Calculated properties

Fr2SnI4, (100) film, about 12 Å thick (on the ordered crystal's own axes) by r2SCAN meta-GGA => electron affinity 3.19 eV
MnCu3Al6 (P3m1), (11-20) surface, 6.1 Å film by DFT (PBEsol) => surface energy 1.47 J/m2
ordered Mg0.5Cd0.25Zn0.25S (P3m1, No. 156) by optPBE-vdW => calculated widest gap near the Fermi level 1.809 eV, calculated gap between filled and empty levels 1.809 eV
Mn2Pd7Sn3 (I4/mmm, No. 139), neutral Pd vacancy (V_Pd) (next to 8 Pd and 6 Sn), 24-site supercell by r2SCAN meta-GGA => mean outward shift of the defect site's first shell of neighbours -0.026 Å, largest shift of a host atom 0.051 Å
HgSnSe (P3m1, No. 156) by HSE06 hybrid DFT => formation energy -0.22 eV/atom
ordered AgSn0.5Si0.5Te2 (Fmm2, No. 42), neutral Te vacancy (V_Te) (site 1 of 2), 32-site supercell by DD-r2SCANH => calculated widest gap near the Fermi level 0.906 eV, calculated gap between filled and empty levels 0.906 eV
Mn6Fe3CoNi2 (Cm, No. 8) by DFT (PBEsol) => density 9.192 g/cm³, mean distance to the nearest neighbour 2.386 Å, lattice constant a 8.895 Å, lattice constant b 7.301 Å, lattice constant c 4.259 Å, β of the conventional cell 118.4 °
ordered GaP0.625Sb0.375 (Pm, No. 6), neutral Ga-on-P antisite defect (Ga_P) (site 4 of 5), 32-atom supercell, referenced to the pure elements by SevenNet-l3i5 (machine-learned potential) => formation energy 1.12 eV
Ta5Mo4Pt(110) slab (P4/mmm, No. 123), 9.1 Å thick film by vdW-DF3-opt2 (remark: doubtful: it includes the strain energy of another functional's geometry) => surface energy 2.77 J/m2
YSi2 (Fddd, No. 70) by HSE06 hybrid DFT => calculated band gap 0.00 eV [expt.: YSi2 (phase not stated): band gap = 0 eV (metallic, no gap)]
BaSe3(001) slab (Cmcm, No. 63), 14.6 Å thick film by r2SCAN+D4 => surface energy 0.30 J/m2
ordered Ga0.75Al0.25Sb (P-4m2, No. 115), neutral Ga self-interstitial (Ga_i), 32-atom supercell, referenced to the pure elements by SevenNet-0 (machine-learned potential) => formation energy 1.26 eV
MgNi6Ga8(10-11) slab (R-3, No. 148), 11.2 Å thick film by r2SCAN-L (remark: doubtful: it includes the strain energy of another functional's geometry) => surface energy 1.55 J/m2
ordered Mg0.2Zn0.8Se(100) slab (I-4, No. 82), 4.5 Å thick film by r2SCAN+D4+SOC (remark: doubtful: it includes the strain energy of another functional's geometry) => surface energy 0.69 J/m2
ZrTe2 (C2/m, No. 12) by r2SCAN meta-GGA => density of states within about 0.2 eV of the Fermi level 0.290 states/eV per atom
FeCoPt (P-6m2) by DFT (PBEsol) => volume 12.5 Å³/atom
SrAgIn2 (R-3m, No. 166) by optPBE-vdW => calculated band gap 0.00 eV
TaRu3Co2Al4(010) slab (Amm2, No. 38), 4.2 Å thick film by DFT (PBEsol) => surface energy 2.56 J/m2
Pd4Si, thin film exposing the (101) face, ca. 9 Å thick, outermost palladium exchanged for gold by DFT (PBEsol) => calculated band gap 0.00 eV
BN (F-43m, No. 216), substitutional P on the N site (P_N), substitution level 1/27 by r2SCAN meta-GGA => substitution energy 7.11 eV
ordered Mg0.5Zn0.5VO3 (Amm2, No. 38) by HSE06 hybrid DFT => magnetic moment 0.20 μB/atom
ordered In0.25Ga0.75P0.75Sb0.25 (Pmm2, No. 25), neutral Ga self-interstitial (Ga_i), 32-site supercell by r2SCAN+SOC => calculated widest gap near the Fermi level 0.395 eV, calculated gap between filled and empty levels 0.000 eV
2H-YCuO2 by DFT (PBEsol) => formation energy -2.41 eV/atom
Cu2Ge3O8(100) slab (C2/m, No. 12), 14.4 Å thick film by DFT (PBEsol) (remark: not the ground state) => calculated band gap 0.00 eV
Hg3Te2Cl2 (I2_13, No. 199), substitutional As on the Te site (As_Te), substitution level 1/8 by HSE06 hybrid DFT => substitution energy 1.29 eV
YCo2Zn (R3m, No. 160) by DFT-LDA => density of states within about 0.2 eV of the Fermi level 1.254 states/eV per atom, mean Fermi velocity 1.480 10⁵ m/s, spin polarisation near the Fermi level -42.20 %, largest spin moment on one atom 0.463 μB
Ca2Cu3InGa4 (P-4m2, No. 115), substitutional Ge on the In site (Ge_In), substitution level 1/4 by r2SCAN meta-GGA => substitution energy -0.08 eV
ordered PtGe0.5Si0.5 (Pmc2_1, No. 26), neutral Pt vacancy (V_Pt) (site 3 of 4), 32-atom supercell, referenced to the pure elements by HSE06 hybrid DFT (remark: doubtful: it includes the strain energy of another functional's geometry) => formation energy 2.09 eV
ordered La4As2.5P0.5 (I-4, No. 82), substitutional K on the La site (K_La) (9-fold site), substitution level 1/16 by HSE06 hybrid DFT (remark: doubtful) => substitution energy 1.43 eV
CaSe2O5 (C2/c, No. 15), neutral Cu interstitial (Cu_i), 32-site supercell by mBEEF => net spin moment of the cell 1 μB
Al5S8 (F-43m) by r2SCAN meta-GGA => density of states within about 0.4 eV of the Fermi level 0.401 states/eV per atom
Ti5Ru4Ga(110) slab (P4/mmm, No. 123), 4.3 Å thick film by DFT-LDA => work function 4.23 eV